1. Rb2Al2Sb2O7 (space group P-3m1): r2SCAN+rVV10 theoretical density 4.19 g/cm³, ΔE vs. competing phases -39 meV atom⁻¹, cohesion energy 5.03 eV per atom
2. cubic cesium germanium trichloride (space group Pm-3m): r2SCAN high-frequency dielectric constant ε∞ (r2SCAN) 5.88
3. KFeH3 (space group P63/mmc): PBE formation energy from the elements -0.09 eV per atom
4. CsMoF3 (space group I4/mcm): r2SCAN+U maximum atomic magnetic moment μ_max 2.22 μ_B, saturation magnetisation μ_0M_s 0.00 T, E(lowest non-FM order) − E(FM) -15 meV per magnetic atom
5. Mn2SeS (space group R3m), transition: Néel: r2SCAN fit to orders, mean field molecular-field Néel point (fit to ordered spin states) 361 K
6. LiCuMnS2 (space group P2/m): r2SCAN atomic volume 16.3 Å³ per atom
7. MnPtF6 (space group R-3), transition: Néel: r2SCAN fit to orders, mean field molecular-field Néel point (fit to ordered spin states) 53 K
8. CsBiO2 (space group Pbcm): r2SCAN+rVV10 theoretical density 6.50 g/cm³, ΔE vs. competing phases 43 meV atom⁻¹, cohesion energy 3.72 eV per atom